According to HSE06, KNaMg2F6 in Fm-3m, no. 225 has a formation energy of -3.37 eV per atom. According to GGA-PBE, Ce2Mn2Cu15 in R-3m, no. 166 has a formation energy of -0.04 eV per atom. At the r2SCAN+U level, MnFeVO4 in Imma, no. 74 shows a formation energy of -2.10 eV per atom. At the r²SCAN level, Cs2Sr(O2)2 in I-42d, no. 122 shows a formation energy of -1.58 eV per atom. At the r²SCAN level, KBaTl4 in P-6m2, no. 187 shows a formation energy of -0.32 eV per atom. According to r²SCAN, Pr3Ru3I in R-3m, no. 166 has a formation energy of -0.50 eV per atom. At the GGA-PBE level, Cs3AcCl6 in R-3c, no. 167 shows a formation energy of -2.24 eV per atom. According to r²SCAN, Zr6RuSb2 in P-62m, no. 189 has a formation energy of -0.66 eV per atom. According to GGA-PBE, ThUS3 in Pnma, no. 62 has a formation energy of -1.71 eV per atom. At the r2SCAN+U level, alpha-Al2O3 shows a formation energy of -3.40 eV per atom. When Al2O3 (R-3c) is measured, the formation enthalpy is -1675.7 kJ/mol (α). At the GGA-PBE level, Ag2HgSI2 in Cmc21, no. 36 shows a formation energy of -0.24 eV per atom. At the r²SCAN level, MnNiBe in I4mm, no. 107 shows a formation energy of -0.22 eV per atom. According to GGA-PBE, Fe3Si in Fm-3m, no. 225 has a formation energy of -0.32 eV per atom. Measurements on it find a formation enthalpy of -93.8 kJ/mol, or -0.243 eV/atom (298 K). According to r²SCAN, MnNb2O6 in P42/mnm, no. 136 has a formation energy of -2.72 eV per atom. According to r2SCAN+U+rVV10, WOBr2 in Immm, no. 71 has a formation energy of -1.09 eV per atom. In the lab, WOBr2 (phase not stated) shows a formation enthalpy of -557.3 kJ/mol (single crystal). At the r²SCAN level, Sr2AlRuO6 in Fm-3m, no. 225 shows a formation energy of -2.63 eV per atom. At the r2SCAN+rVV10 level, SbAs3Se6 in P1, no. 1 shows a formation energy of -0.17 eV per atom. According to r²SCAN, Mn2FeBe3 in C2/m, no. 12 has a formation energy of -0.12 eV per atom. According to r2SCAN+rVV10, NbS2Br2 in P-1 has a formation energy of -1.01 eV per atom. According to r2SCANh, Ba2ZnAs2 in Ibam, no. 72 has a formation energy of -1.20 eV per atom. At the r²SCAN level, Au4In3Sn5 in P-4m2 shows a formation energy of -0.15 eV per atom. At the HSE06 level, TlCuAu2S2 in C2/m shows a formation energy of -0.26 eV per atom. At the r2SCAN+rVV10 level, Li2MnN2 in I-4, no. 82 shows a formation energy of -0.61 eV per atom. At the r²SCAN level, TiCrAs in P-62m shows a formation energy of -0.62 eV per atom.